DFT results

Compound & Symmetry & System & Theory & Remark & Result \\
\hline
Au3 Sb2 Sn1 & I4/mmm & neutral antisite Sb on the Au sublattice (next to 5 Sb and 1 Sn), supercell of 30 atoms & r2SCAN meta-GGA & - & mean radial shift ⟨Δr⟩ of the defect's first neighbours (negative if inward) 0.134 Å; largest host-atom relaxation distance 0.187 Å \\
Rh3 Sb4 Sr2(110) surface & Fmmm & film 10.3 angstroms in thickness & vdW-DF3-opt2 & doubtful: it includes the strain energy of another functional's geometry & surface energy γ 1.02 J m-2 \\
Cu6 Pt1 Zn1 & P4/mmm & neutral missing Cu atom (site 1 of 2), supercell of 32 atoms & DFT-LDA & - & density of states N(E) averaged over approximately E$_F$ ± 0.4 eV 0.284 states/eV per atom \\
full-Heusler MnCo$_2$Sn & - & Cd atom occupying a Sn lattice site, x_Cd = 12.5% & DFT (PBEsol) & - & total magnetic moment per cell 38.53 μ_B; highest spin moment of any atom 3.103 μ_B \\
Cr1 Mn3 Mo2 & R-3m & neutral antisite Mo on the Cr sublattice, supercell of 24 atoms & r2SCAN meta-GGA & - & density of states N(E) averaged over approximately E$_F$ ± 0.4 eV 1.226 states/eV per atom \\
Hf2 Se6 Ta1 & R-3 & - & r2SCAN+D3(BJ) & - & average volume per atom 23.9 Å³/atom \\
Ca1 Ge1 Pt1 & Imm2 & - & r2SCAN meta-GGA & - & a-axis lattice constant 4.329 Å; length of lattice vector b 7.321 Å; lattice constant c 7.486 Å \\
ε-W$_2$C & - & Cr atom occupying a W lattice site, 1-in-18 replacement & PET-OMat-S (machine-learned potential) & - & energy of substitution -0.08 eV \\
MgAg8Sn2 & C2/m & - & HSEsol & - & density of states N(E) averaged over approximately E$_F$ ± 0.4 eV 0.231 states/eV per atom \\
BaRh2Zn2 & I4/mmm & (100) surface, 11.2 Å film & HSE06 hybrid DFT & - & calculated band gap 0.00 eV \\
As2 Si1 Sr1(110) surface & I-42d & film 12.6 angstroms in thickness & PBEsol+D3(BJ) & doubtful: it includes the strain energy of another functional's geometry & surface energy γ 0.89 J m-2 \\
Ba2 Fe1 Hf1 O6 & Fm-3m & Cl atom occupying an O lattice site, 1-in-18 replacement & r2SCAN meta-GGA & doubtful: it includes the strain energy of another functional's geometry & energy of substitution 0.55 eV \\
HfTiNbN3 & P3m1 & C substituting for N (next to 3 Hf and 3 Nb), 1 in 27 & HSE06 hybrid DFT & doubtful: the result may have an error that comes from the set-up or the analysis & density of states N(E) averaged over approximately E$_F$ ± 0.4 eV 0.279 states/eV per atom \\
Al1 Co4 Ga1 Zr4 & C2/m & - & PET-OMat-S (machine-learned potential) & - & enthalpy of formation -0.49 eV per atom \\
P1 S4 Sr1(001) surface & P-1 & film 14.9 angstroms in thickness & r2SCAN meta-GGA & - & VBM depth below vacuum 6.24 eV \\
Bi1 K1 Te2 & R-3m & - & TM & doubtful: it includes the strain energy of another functional's geometry & enthalpy of formation -0.65 eV per atom \\